{"formula": "InCp adsorbed on bare Cu(111)", "case": "coverage 1.14 per nm², intact", "xc": "r2SCAN+rVV10", "shortest bond from adsorbate In to surface Cu [Å]": 2.61, "largest change in In-C bond length on adsorption [Å]": -0.191, "largest change in C-C bond length on adsorption [Å]": 0.015}